Relaxed structures from a DFT study of a neutral Te atom on Si's site in clean Si(001)-2×1, strained by −3.0% in its plane

They can include metastable forms and reference structures, such as a clean host or a free molecule. Learned potentials proposed many of the starting structures, and made any amorphous part.

A slab (H32Si223Te), relaxed in r2SCAN+rVV10 with the first 64 atoms held:
256
Lattice="14.9135 0 0 0 14.9135 0 0 0 32.5" pbc="T T F"
H 1.111 1.864 6
H 2.618 1.864 6
H 4.839 1.864 6
H 6.346 1.864 6
H 8.568 1.864 6
H 10.074 1.864 6
H 12.296 1.864 6
H 13.803 1.864 6
H 1.111 5.593 6
H 2.618 5.593 6
H 4.839 5.593 6
H 6.346 5.593 6
H 8.568 5.593 6
H 10.074 5.593 6
H 12.296 5.593 6
H 13.803 5.593 6
H 1.111 9.321 6
H 2.618 9.321 6
H 4.839 9.321 6
H 6.346 9.321 6
H 8.568 9.321 6
H 10.074 9.321 6
H 12.296 9.321 6
H 13.803 9.321 6
H 1.111 13.049 6
H 2.618 13.049 6
H 4.839 13.049 6
H 6.346 13.049 6
H 8.568 13.049 6
H 10.074 13.049 6
H 12.296 13.049 6
H 13.803 13.049 6
Si 0 1.864 6.993
Si 3.728 1.864 6.993
Si 7.457 1.864 6.993
Si 11.185 1.864 6.993
Si 0 5.593 6.993
Si 3.728 5.593 6.993
Si 7.457 5.593 6.993
Si 11.185 5.593 6.993
Si 0 9.321 6.993
Si 3.728 9.321 6.993
Si 7.457 9.321 6.993
Si 11.185 9.321 6.993
Si 0 13.049 6.993
Si 3.728 13.049 6.993
Si 7.457 13.049 6.993
Si 11.185 13.049 6.993
Si 0 0 8.38
Si 3.728 0 8.38
Si 7.457 0 8.38
Si 11.185 0 8.38
Si 0 3.728 8.38
Si 3.728 3.728 8.38
Si 7.457 3.728 8.38
Si 11.185 3.728 8.38
Si 0 7.457 8.38
Si 3.728 7.457 8.38
Si 7.457 7.457 8.38
Si 11.185 7.457 8.38
Si 0 11.185 8.38
Si 3.728 11.185 8.38
Si 7.457 11.185 8.38
Si 11.185 11.185 8.38
Si 1.864 0.001 9.763
Si 5.593 0 9.772
Si 9.321 0 9.764
Si 13.05 0 9.772
Si 1.864 3.728 9.764
Si 5.592 3.728 9.772
Si 9.321 3.728 9.764
Si 13.049 3.728 9.772
Si 1.864 7.457 9.764
Si 5.593 7.457 9.772
Si 9.321 7.457 9.764
Si 13.05 7.457 9.772
Si 1.864 11.184 9.763
Si 5.592 11.186 9.772
Si 9.321 11.185 9.764
Si 13.049 11.186 9.772
Si 1.864 1.864 11.149
Si 9.321 1.864 11.15
Si 1.864 5.593 11.147
Si 9.321 5.593 11.149
Si 1.864 9.321 11.149
Si 9.321 9.321 11.15
Si 1.864 13.049 11.144
Si 9.321 13.049 11.149
Si 5.592 1.864 11.164
Si 13.051 1.864 11.164
Si 5.591 5.593 11.164
Si 13.051 5.593 11.164
Si 5.591 9.321 11.164
Si 13.05 9.321 11.164
Si 5.591 13.049 11.165
Si 13.05 13.049 11.165
Si 0.01 1.864 12.547
Si 3.719 1.863 12.546
Si 7.464 1.862 12.545
Si 11.178 1.863 12.545
Si 0.011 5.592 12.545
Si 3.718 5.593 12.545
Si 7.465 5.592 12.544
Si 11.177 5.593 12.544
Si 0.009 9.322 12.546
Si 3.718 9.322 12.547
Si 7.464 9.322 12.545
Si 11.178 9.323 12.545
Si 0.013 13.048 12.543
Si 7.465 13.049 12.545
Si 11.177 13.05 12.545
Si 3.715 13.05 12.543
Si 3.707 -0.001 13.935
Si 7.466 -0.001 13.936
Si 11.169 0 13.937
Si 0.021 3.729 13.936
Si 3.713 3.729 13.934
Si 7.473 3.727 13.933
Si 11.178 3.728 13.933
Si 0.015 7.456 13.934
Si 3.707 7.457 13.936
Si 7.464 7.457 13.933
Si 11.169 7.458 13.933
Si 0.022 11.186 13.935
Si 3.71 11.188 13.933
Si 7.473 11.186 13.937
Si 11.175 11.187 13.936
Si 0.018 14.911 13.933
Si 5.593 3.727 15.293
Si 9.327 3.724 15.346
Si 13.056 3.727 15.296
Si 5.586 7.458 15.296
Si 9.315 7.461 15.346
Si 13.049 7.459 15.293
Si 5.589 11.193 15.291
Si 13.057 11.193 15.295
Si 5.585 14.906 15.295
Si 13.053 14.906 15.291
Si 1.861 0.002 15.36
Si 1.869 3.728 15.358
Si 1.859 7.457 15.358
Si 1.867 11.183 15.36
Si 9.326 11.188 15.352
Si 9.316 14.911 15.352
Si 5.581 1.859 16.667
Si 13.066 1.856 16.665
Si 5.582 5.59 16.672
Si 9.321 5.592 16.74
Si 13.06 5.595 16.672
Si 5.575 9.329 16.665
Si 13.061 9.326 16.666
Si 5.59 13.047 16.683
Si 13.052 13.052 16.683
Si 1.865 1.867 16.764
Si 9.323 1.864 16.75
Si 1.864 5.593 16.76
Si 1.863 9.318 16.764
Si 9.319 9.321 16.75
Si 1.864 13.049 16.759
Si 9.321 13.049 16.757
Si 7.408 1.848 18.087
Si 11.24 1.839 18.084
Si 3.77 1.863 18.115
Si 14.875 1.869 18.116
Si 3.767 5.593 18.114
Si 7.417 5.588 18.086
Si 11.225 5.597 18.086
Si 14.875 5.593 18.114
Si 3.767 9.316 18.116
Si 7.401 9.346 18.084
Si 11.234 9.337 18.087
Si 14.872 9.322 18.115
Si 3.765 13.046 18.112
Si 7.418 13.044 18.109
Si 11.224 13.055 18.109
Si 14.877 13.053 18.112
Si 11.283 3.717 19.449
Si 7.359 7.468 19.449
Si 11.262 0 19.511
Si 14.871 0.004 19.504
Si 3.774 3.73 19.506
Si 7.332 3.719 19.469
Si 14.829 3.734 19.512
Si 3.813 7.452 19.512
Si 11.31 7.466 19.469
Si 14.868 7.455 19.506
Si 3.771 11.181 19.504
Si 7.379 11.185 19.511
Si 11.225 11.189 19.493
Si 14.834 11.189 19.503
Si 3.808 14.91 19.503
Si 7.417 14.91 19.493
Si 9.314 3.535 20.616
Si 9.328 7.65 20.616
Si 1.885 0.002 20.777
Si 9.334 0 20.78
Si 1.846 3.727 20.778
Si 1.883 7.459 20.778
Si 1.844 11.183 20.777
Si 9.308 11.185 20.78
Si 13.074 0.01 21.009
Si 5.567 3.724 21.025
Si 13.02 3.732 21.024
Si 5.622 7.453 21.024
Si 13.075 7.461 21.025
Si 5.568 11.175 21.009
Si 13.02 11.191 20.994
Si 5.622 14.908 20.994
Si 1.864 5.593 22.143
Te 9.321 5.592 22.099
Si 1.864 13.05 22.143
Si 9.336 1.839 22.18
Si 1.866 1.864 22.151
Si 1.863 9.322 22.151
Si 9.306 9.346 22.18
Si 9.321 13.049 22.151
Si 5.606 1.847 22.431
Si 13.031 1.868 22.448
Si 5.611 9.317 22.448
Si 13.036 9.338 22.431
Si 5.6 13.047 22.425
Si 13.042 13.052 22.425
Si 5.617 5.588 22.461
Si 13.025 5.597 22.461
Si 3.641 1.74 23.71
Si 11.069 1.83 23.735
Si 0.092 1.988 23.71
Si 7.558 1.988 23.718
Si 0.098 5.475 23.708
Si 3.631 5.71 23.707
Si 3.636 9.197 23.71
Si 11.084 9.197 23.718
Si 0.088 9.444 23.709
Si 7.573 9.355 23.735
Si 0.092 12.934 23.703
Si 7.555 12.927 23.714
Si 3.636 13.164 23.702
Si 11.087 13.172 23.715
Si 7.461 5.484 23.954
Si 11.181 5.701 23.953
Si 0.994 0.003 24.451
Si 2.741 3.722 24.458
Si 0.987 7.462 24.458
Si 2.735 11.182 24.451
Si 10.18 11.189 24.452
Si 8.462 14.909 24.452
Si 10.359 3.734 24.872
Si 8.282 7.451 24.872
Si 10.656 0.025 25.212
Si 0.541 3.731 25.246
Si 3.187 7.454 25.246
Si 0.535 11.191 25.242
Si 7.986 11.16 25.212
Si 3.193 14.907 25.242
Si 8.002 3.676 25.311
Si 10.64 7.509 25.31

A slab (H32Si223Te), relaxed in r2SCAN+rVV10 with the first 64 atoms held:
256
Lattice="14.9135 0 0 0 14.9135 0 0 0 32.5" pbc="T T F"
H 1.111 1.864 6
H 2.618 1.864 6
H 4.839 1.864 6
H 6.346 1.864 6
H 8.568 1.864 6
H 10.074 1.864 6
H 12.296 1.864 6
H 13.803 1.864 6
H 1.111 5.593 6
H 2.618 5.593 6
H 4.839 5.593 6
H 6.346 5.593 6
H 8.568 5.593 6
H 10.074 5.593 6
H 12.296 5.593 6
H 13.803 5.593 6
H 1.111 9.321 6
H 2.618 9.321 6
H 4.839 9.321 6
H 6.346 9.321 6
H 8.568 9.321 6
H 10.074 9.321 6
H 12.296 9.321 6
H 13.803 9.321 6
H 1.111 13.049 6
H 2.618 13.049 6
H 4.839 13.049 6
H 6.346 13.049 6
H 8.568 13.049 6
H 10.074 13.049 6
H 12.296 13.049 6
H 13.803 13.049 6
Si 0 1.864 6.993
Si 3.728 1.864 6.993
Si 7.457 1.864 6.993
Si 11.185 1.864 6.993
Si 0 5.593 6.993
Si 3.728 5.593 6.993
Si 7.457 5.593 6.993
Si 11.185 5.593 6.993
Si 0 9.321 6.993
Si 3.728 9.321 6.993
Si 7.457 9.321 6.993
Si 11.185 9.321 6.993
Si 0 13.049 6.993
Si 3.728 13.049 6.993
Si 7.457 13.049 6.993
Si 11.185 13.049 6.993
Si 0 0 8.38
Si 3.728 0 8.38
Si 7.457 0 8.38
Si 11.185 0 8.38
Si 0 3.728 8.38
Si 3.728 3.728 8.38
Si 7.457 3.728 8.38
Si 11.185 3.728 8.38
Si 0 7.457 8.38
Si 3.728 7.457 8.38
Si 7.457 7.457 8.38
Si 11.185 7.457 8.38
Si 0 11.185 8.38
Si 3.728 11.185 8.38
Si 7.457 11.185 8.38
Si 11.185 11.185 8.38
Si 1.864 0 9.764
Si 5.592 0 9.77
Si 9.321 0 9.764
Si 13.049 0 9.769
Si 1.864 3.727 9.765
Si 5.593 3.727 9.771
Si 9.321 3.727 9.764
Si 13.049 3.728 9.772
Si 1.864 7.457 9.765
Si 5.593 7.457 9.771
Si 9.321 7.457 9.765
Si 13.049 7.457 9.771
Si 1.864 11.186 9.765
Si 5.593 11.186 9.771
Si 9.321 11.186 9.764
Si 13.049 11.186 9.772
Si 1.862 5.592 11.15
Si 9.323 5.592 11.149
Si 1.863 9.322 11.15
Si 9.323 9.321 11.15
Si 1.863 1.863 11.151
Si 5.593 1.863 11.163
Si 9.322 1.863 11.15
Si 13.049 1.862 11.161
Si 5.593 5.592 11.162
Si 13.049 5.593 11.164
Si 5.593 9.321 11.162
Si 13.049 9.321 11.163
Si 1.863 13.051 11.151
Si 5.593 13.051 11.163
Si 9.322 13.05 11.151
Si 13.049 13.052 11.162
Si 0.005 1.86 12.545
Si 3.721 1.861 12.545
Si 7.465 1.86 12.545
Si 11.179 1.861 12.545
Si 0.007 5.592 12.547
Si 3.72 5.59 12.544
Si 7.465 5.59 12.543
Si 11.178 5.591 12.547
Si 0.007 9.322 12.547
Si 3.72 9.324 12.543
Si 7.465 9.323 12.543
Si 11.178 9.322 12.547
Si 0.006 13.054 12.546
Si 3.721 13.052 12.545
Si 7.465 13.053 12.545
Si 11.179 13.052 12.546
Si 0.015 0.001 13.941
Si 3.717 0 13.938
Si 7.473 0 13.94
Si 11.174 0 13.939
Si 0.005 3.724 13.931
Si 3.711 3.726 13.933
Si 7.47 3.725 13.931
Si 11.176 3.724 13.934
Si 0.013 7.457 13.937
Si 3.713 7.457 13.928
Si 7.478 7.457 13.929
Si 11.177 7.456 13.935
Si 0.005 11.189 13.931
Si 3.711 11.188 13.932
Si 7.47 11.188 13.93
Si 11.176 11.187 13.934
Si 5.594 0 15.303
Si 13.05 0 15.304
Si 1.856 3.716 15.343
Si 5.591 3.716 15.293
Si 9.322 3.715 15.344
Si 13.049 3.725 15.305
Si 1.869 7.458 15.35
Si 5.595 7.456 15.285
Si 13.051 7.456 15.305
Si 1.856 11.199 15.342
Si 5.592 11.198 15.292
Si 9.322 11.196 15.344
Si 13.048 11.187 15.305
Si 1.869 0.002 15.355
Si 9.324 0 15.356
Si 9.325 7.456 15.351
Si 5.592 1.862 16.688
Si 13.047 1.862 16.687
Si 1.846 5.583 16.736
Si 5.595 5.59 16.658
Si 9.342 5.581 16.738
Si 13.052 5.591 16.685
Si 1.846 9.333 16.737
Si 5.596 9.323 16.656
Si 9.341 9.329 16.74
Si 13.051 9.321 16.684
Si 5.592 13.051 16.688
Si 13.047 13.05 16.686
Si 1.863 1.864 16.759
Si 9.321 1.862 16.76
Si 9.322 13.049 16.758
Si 1.862 13.052 16.757
Si 3.766 1.864 18.114
Si 7.418 1.852 18.115
Si 11.22 1.866 18.115
Si 14.876 1.857 18.11
Si 3.762 5.537 18.068
Si 7.428 5.539 18.072
Si 11.226 5.582 18.114
Si 14.879 5.592 18.115
Si 11.226 9.33 18.115
Si 14.877 9.32 18.114
Si 3.764 9.385 18.067
Si 7.424 9.37 18.074
Si 11.219 13.047 18.113
Si 3.763 13.057 18.111
Si 7.42 13.057 18.112
Si 14.876 13.055 18.11
Si 3.573 7.462 19.324
Si 7.58 7.454 19.357
Si 3.762 0.003 19.508
Si 11.219 -0.001 19.498
Si 14.84 -0.001 19.51
Si 3.793 3.72 19.522
Si 7.432 3.713 19.51
Si 11.26 3.725 19.515
Si 14.869 3.723 19.494
Si 11.242 7.455 19.487
Si 14.839 7.457 19.51
Si 3.792 11.201 19.52
Si 7.43 11.197 19.508
Si 11.26 11.188 19.514
Si 14.869 11.188 19.492
Si 7.384 14.911 19.522
Si 1.845 0.001 20.796
Si 1.867 3.718 20.788
Si 9.342 3.716 20.802
Si 1.829 7.459 20.827
Si 9.355 7.453 20.823
Si 1.866 11.193 20.787
Si 9.341 11.188 20.8
Si 9.308 14.91 20.797
Si 5.561 0.002 21.009
Si 13.018 -0.001 20.994
Si 5.626 3.688 20.998
Si 13.08 3.726 21.004
Te 5.558 7.461 21.044
Si 13.025 7.456 21.007
Si 5.623 11.23 20.996
Si 13.08 11.184 21.003
Si 1.859 1.864 22.168
Si 9.319 1.855 22.173
Si 1.88 5.571 22.16
Si 9.33 5.575 22.166
Si 1.881 9.344 22.167
Si 9.33 9.33 22.168
Si 1.858 13.049 22.161
Si 9.317 13.05 22.166
Si 13.047 1.857 22.421
Si 13.056 5.591 22.425
Si 13.055 9.321 22.426
Si 13.047 13.053 22.419
Si 5.593 1.849 22.46
Si 5.588 13.067 22.46
Si 5.624 5.362 22.633
Si 5.626 9.557 22.632
Si 0.083 1.742 23.711
Si 7.561 1.742 23.734
Si 3.621 1.983 23.725
Si 11.098 1.976 23.713
Si 11.1 5.477 23.713
Si 0.106 5.706 23.702
Si 0.103 9.208 23.709
Si 11.099 9.438 23.716
Si 3.618 12.928 23.723
Si 11.094 12.938 23.704
Si 0.083 13.173 23.708
Si 7.558 13.168 23.731
Si 3.592 5.442 23.769
Si 7.621 5.711 23.774
Si 7.622 9.198 23.775
Si 3.592 9.471 23.773
Si 2.728 0 24.468
Si 10.209 0 24.475
Si 0.96 3.717 24.485
Si 8.472 3.705 24.515
Si 2.773 7.457 24.52
Si 10.233 7.458 24.505
Si 0.961 11.196 24.483
Si 8.471 11.205 24.512
Si 10.681 3.725 25.247
Si 0.555 7.454 25.232
Si 10.679 11.195 25.245
Si 0.529 14.911 25.242
Si 3.157 3.694 25.3
Si 8.032 7.453 25.32
Si 3.156 11.221 25.3
Si 8.011 14.91 25.263

A slab (H32Si223Te), relaxed in r2SCAN+rVV10 with the first 64 atoms held:
256
Lattice="14.9135 0 0 0 14.9135 0 0 0 32.5" pbc="T T F"
H 1.111 1.864 6
H 2.618 1.864 6
H 4.839 1.864 6
H 6.346 1.864 6
H 8.568 1.864 6
H 10.074 1.864 6
H 12.296 1.864 6
H 13.803 1.864 6
H 1.111 5.593 6
H 2.618 5.593 6
H 4.839 5.593 6
H 6.346 5.593 6
H 8.568 5.593 6
H 10.074 5.593 6
H 12.296 5.593 6
H 13.803 5.593 6
H 1.111 9.321 6
H 2.618 9.321 6
H 4.839 9.321 6
H 6.346 9.321 6
H 8.568 9.321 6
H 10.074 9.321 6
H 12.296 9.321 6
H 13.803 9.321 6
H 1.111 13.049 6
H 2.618 13.049 6
H 4.839 13.049 6
H 6.346 13.049 6
H 8.568 13.049 6
H 10.074 13.049 6
H 12.296 13.049 6
H 13.803 13.049 6
Si 0 1.864 6.993
Si 3.728 1.864 6.993
Si 7.457 1.864 6.993
Si 11.185 1.864 6.993
Si 0 5.593 6.993
Si 3.728 5.593 6.993
Si 7.457 5.593 6.993
Si 11.185 5.593 6.993
Si 0 9.321 6.993
Si 3.728 9.321 6.993
Si 7.457 9.321 6.993
Si 11.185 9.321 6.993
Si 0 13.049 6.993
Si 3.728 13.049 6.993
Si 7.457 13.049 6.993
Si 11.185 13.049 6.993
Si 0 0 8.38
Si 3.728 0 8.38
Si 7.457 0 8.38
Si 11.185 0 8.38
Si 0 3.728 8.38
Si 3.728 3.728 8.38
Si 7.457 3.728 8.38
Si 11.185 3.728 8.38
Si 0 7.457 8.38
Si 3.728 7.457 8.38
Si 7.457 7.457 8.38
Si 11.185 7.457 8.38
Si 0 11.185 8.38
Si 3.728 11.185 8.38
Si 7.457 11.185 8.38
Si 11.185 11.185 8.38
Si 1.864 0 9.764
Si 5.593 0 9.77
Si 9.321 0 9.764
Si 13.05 0 9.769
Si 1.864 3.728 9.764
Si 5.592 3.727 9.771
Si 9.321 3.727 9.765
Si 13.049 3.728 9.772
Si 1.864 7.457 9.765
Si 5.593 7.457 9.771
Si 9.321 7.457 9.765
Si 13.05 7.457 9.771
Si 1.864 11.186 9.764
Si 5.592 11.186 9.771
Si 9.321 11.186 9.765
Si 13.049 11.185 9.772
Si 1.862 5.592 11.15
Si 9.323 5.592 11.15
Si 1.862 9.322 11.149
Si 9.323 9.322 11.15
Si 1.863 1.863 11.15
Si 5.592 1.863 11.163
Si 9.322 1.863 11.151
Si 13.05 1.862 11.162
Si 5.592 5.592 11.162
Si 13.049 5.592 11.163
Si 5.592 9.321 11.162
Si 13.05 9.321 11.164
Si 1.863 13.05 11.15
Si 5.592 13.051 11.163
Si 9.322 13.05 11.151
Si 13.05 13.051 11.161
Si 0.006 1.862 12.546
Si 3.72 1.86 12.545
Si 7.464 1.861 12.545
Si 11.179 1.859 12.545
Si 0.007 5.592 12.547
Si 3.72 5.591 12.543
Si 7.465 5.59 12.543
Si 11.178 5.592 12.547
Si 0.008 9.322 12.547
Si 3.72 9.323 12.543
Si 7.465 9.324 12.543
Si 11.178 9.321 12.547
Si 0.006 13.052 12.546
Si 3.72 13.053 12.545
Si 7.464 13.052 12.545
Si 11.18 13.053 12.545
Si 0.011 0 13.939
Si 3.712 0 13.94
Si 7.468 0 13.938
Si 11.171 -0.001 13.941
Si 0.009 3.726 13.934
Si 3.714 3.726 13.931
Si 7.473 3.725 13.932
Si 11.18 3.724 13.931
Si 0.009 7.457 13.936
Si 3.708 7.457 13.93
Si 7.472 7.457 13.928
Si 11.172 7.456 13.937
Si 0.009 11.189 13.934
Si 3.714 11.189 13.931
Si 7.474 11.188 13.933
Si 11.18 11.189 13.931
Si 5.591 0.001 15.303
Si 13.049 0 15.304
Si 1.864 3.717 15.344
Si 5.593 3.716 15.292
Si 9.329 3.714 15.342
Si 13.05 3.726 15.305
Si 5.59 7.458 15.284
Si 9.317 7.455 15.35
Si 13.048 7.458 15.305
Si 1.863 11.198 15.344
Si 5.593 11.198 15.293
Si 9.329 11.197 15.342
Si 13.05 11.188 15.305
Si 1.861 0 15.357
Si 1.861 7.457 15.351
Si 9.317 14.912 15.355
Si 5.593 1.862 16.689
Si 13.051 1.863 16.687
Si 1.845 5.584 16.74
Si 5.589 5.591 16.656
Si 9.339 5.58 16.736
Si 13.048 5.592 16.683
Si 1.843 9.331 16.738
Si 5.589 9.324 16.658
Si 9.34 9.33 16.736
Si 13.047 9.323 16.686
Si 5.592 13.052 16.687
Si 13.051 13.051 16.686
Si 1.863 1.864 16.758
Si 9.323 1.861 16.757
Si 9.322 13.049 16.758
Si 1.864 13.051 16.76
Si 3.765 1.856 18.113
Si 7.422 1.857 18.111
Si 11.222 1.858 18.11
Si 14.879 1.867 18.114
Si 3.761 5.544 18.074
Si 7.422 5.529 18.066
Si 11.222 5.593 18.113
Si 14.873 5.583 18.115
Si 11.22 9.321 18.116
Si 14.873 9.332 18.115
Si 3.758 9.374 18.073
Si 7.423 9.379 18.067
Si 14.878 13.047 18.115
Si 3.767 13.062 18.114
Si 7.419 13.051 18.113
Si 11.223 13.055 18.11
Si 7.611 7.452 19.322
Si 3.605 7.46 19.359
Si 3.801 0.002 19.523
Si 11.258 -0.001 19.51
Si 14.88 0.001 19.499
Si 3.756 3.717 19.508
Si 7.394 3.713 19.519
Si 11.231 3.726 19.493
Si 14.839 3.726 19.515
Si 11.259 7.456 19.509
Si 14.855 7.458 19.487
Si 3.752 11.201 19.51
Si 7.392 11.195 19.521
Si 11.229 11.19 19.494
Si 14.838 11.189 19.516
Si 7.422 14.91 19.509
Si 1.877 0.003 20.799
Si 9.34 -0.001 20.797
Si 1.845 3.726 20.8
Si 9.319 3.721 20.787
Si 1.828 7.461 20.824
Si 9.355 7.453 20.825
Si 1.843 11.199 20.803
Si 9.318 11.196 20.788
Si 13.079 0 20.993
Si 5.564 3.684 20.996
Si 13.019 3.729 21.003
Te 5.628 7.452 21.044
Si 13.072 7.458 21.007
Si 5.56 11.224 20.997
Si 13.018 11.188 21.005
Si 5.624 14.911 21.011
Si 1.868 1.865 22.166
Si 9.327 1.864 22.159
Si 1.853 5.584 22.17
Si 9.302 5.57 22.168
Si 1.854 9.339 22.166
Si 9.304 9.341 22.156
Si 9.326 13.049 22.17
Si 1.865 13.059 22.176
Si 13.051 1.859 22.418
Si 13.043 5.593 22.427
Si 13.042 9.322 22.425
Si 13.051 13.057 22.423
Si 5.596 1.847 22.46
Si 5.591 13.063 22.46
Si 5.556 5.353 22.636
Si 5.56 9.55 22.631
Si 3.625 1.749 23.731
Si 11.101 1.741 23.706
Si 0.09 1.973 23.703
Si 7.568 1.981 23.721
Si 0.084 5.474 23.717
Si 11.081 5.707 23.71
Si 11.077 9.209 23.701
Si 0.084 9.434 23.713
Si 0.086 12.936 23.716
Si 7.562 12.927 23.727
Si 3.625 13.171 23.735
Si 11.102 13.174 23.715
Si 7.592 5.438 23.777
Si 3.56 5.716 23.778
Si 3.563 9.204 23.773
Si 7.592 9.466 23.766
Si 2.708 3.709 24.517
Si 10.225 3.718 24.483
Si 0.951 7.453 24.507
Si 8.414 7.453 24.521
Si 2.712 11.209 24.516
Si 10.221 11.198 24.484
Si 0.976 14.911 24.478
Si 8.457 14.91 24.468
Si 10.656 0.005 25.244
Si 0.501 3.716 25.245
Si 10.631 7.462 25.234
Si 0.503 11.185 25.246
Si 3.175 0.006 25.263
Si 8.031 3.687 25.3
Si 3.152 7.462 25.321
Si 8.025 11.213 25.298
